Simulation summary

| Compound | System | Functional | Remark | Result |
|---|---|---|---|---|
| an O vacancy in amorphous In-Ga-Zn oxide (In:Ga:Zn = 2:1:3) | mean over samples | HSE06 (relaxed in HSE06) + transition-state theory with r2SCAN prefactors | a learned potential made the glass; not checked against measurements | diffusion activation energy of the defect (charge state +2, 100–400 °C) 1.39 eV |
| bare Mo(110) | C atom (in C4H12NSi; bonded to 3 H and Si; C-Si 1.91 Å) of reacted SiMe3(NMe2) (split into C4H12NSi (on Mo) and CH3 (on Mo)), coverage 0.89 per nm² | RPBE ΔSCF on r2SCAN+rVV10 geometries | not checked against measurements; other products may be lower | C 1s core-level shift vs. C bound to 3 H and Si in gas-phase DMATMS after adding the work function of the adsorbate-free surface -1.21 eV |